DFT results

With HSE06 (partly with r2SCAN force constants) + T-matrix and Boltzmann transport, we obtain for a Mg$_{\mathrm{C}}$ center in diamond (C) (neutral charge state, spin moment 2 μ$_{B}$, defect density 1×10²⁰ cm⁻³) (remark: the same calculation in r2SCAN missed its lab check; leaves out scattering by the defect's spin or reorientation; rough, as its spin state depends on the k-points; rough, as a distortion around the defect is nearly unstable) a reduction of the lattice thermal conductivity at 300 K of 88 % and an added thermal resistivity at 300 K of 2.8 m K/kW.

With r2SCAN + T-matrix and Boltzmann transport, we obtain for a vanadium-on-In substitution in zinc-blende InAs (F$\bar{4}$3m) (neutral charge state, spin moment 2 μ$_{B}$, defect density 1×10²⁰ cm⁻³) (remark: this method missed its lab check; leaves out scattering by the defect's spin or reorientation; the host's gap nearly or wholly closes in this functional) a reduction of the lattice thermal conductivity at 300 K of 25 % and an added thermal resistivity at 300 K of 14 m K/kW.

With r2SCAN + T-matrix and Boltzmann transport, we obtain for a Ca$_{\mathrm{C}}$ center in 4H-SiC (P6$_{3}$mc) (4H stacking, hexagonal C position, Q = +2, Ca relaxed off-centre, free-carrier scattering not included, N$_{def}$ = 1·10²⁰ cm⁻³, orientation-averaged) (remark: this method missed its lab check on dopants that give free carriers; the defect's scattering is probably a little low; may not be converged in the phonon mesh; rough, as its electronic state depends on the k-points) a reduction of the lattice thermal conductivity at 300 K of 66 % and an added thermal resistivity at 300 K of 4.6 m K/kW.

With HSE06 (partly with r2SCAN force constants) + T-matrix and Boltzmann transport, we obtain for a vacancy on Se's site in zinc-blende ZnSe (F-43m) (charge +2, no free-carrier scattering, 1e20 defects/cm³) (remark: the same calculation in r2SCAN missed its lab check on dopants that give free carriers; the defect's scattering is probably a little low; a lower structure may have been missed; this charge state may not be the stable one) a reduction of the lattice thermal conductivity at 300 K of 49 % and an added thermal resistivity at 300 K of 54 m K/kW.